First-principles data

| Crystal | Space group | System | Method | Remark | Result |
|---|---|---|---|---|---|
| CrPt5 | P4/mmm | +1% biaxial strain in the (001) plane, other dimensions held | WC | - | density of states within about 0.2 eV of the Fermi energy 1.265 states/eV per atom; electron spin polarization in an energy window around EF 5.62 % |
| CrCu₃ | Pmmn, no. 59 | - | PBEsol+SOC | not the ground state | density of states within about 0.2 eV of the Fermi energy 0.720 states/eV per atom; max. atomic spin moment ms 3.003 μ_B; largest orbital moment magnitude on any atom 0.023 μ_B |
| Hf₂PtGe | P2₁/m, no. 11 | ε_biax = +0.5% in the (001) plane | DFT-HSE06 | - | density of states within about 0.2 eV of the Fermi energy 0.443 states/eV per atom; strain energy Es 0.803 meV atom⁻¹; average in-plane normal stress (+ tensile, − compressive) 1.298 GPa |
| GaSn | P6̄m2, no. 187 | - | DFT-PBEsol | - | density of states within about 0.2 eV of the Fermi energy 0.490 states/eV per atom |
| Lu₂ScInN | P4/mmm, no. 123 | - | DFT (LDA) | - | density of states within about 0.2 eV of the Fermi energy 0.421 states/eV per atom |
| NbSnS₄ | C2/m, no. 12 | - | DFT (LDA) | - | density of states within about 0.2 eV of the Fermi energy 0.427 states/eV per atom |
| Zr₂Co₃Ni | R3̄m, no. 166 | +1.5% biaxial (101̄0) strain at constant perpendicular cell length | DFT-PBEsol | - | density of states within about 0.2 eV of the Fermi energy 1.306 states/eV per atom; strain energy Es 8.578 meV atom⁻¹; average in-plane normal stress (+ tensile, − compressive) 6.544 GPa |
| Mo₄W₅ | C2/m, no. 12 | ε_biax = -1% in the (001) plane | DFT-PBEsol | - | density of states within about 0.2 eV of the Fermi energy 0.523 states/eV per atom; strain energy Es 5.701 meV atom⁻¹; average in-plane normal stress (+ tensile, − compressive) -5.724 GPa |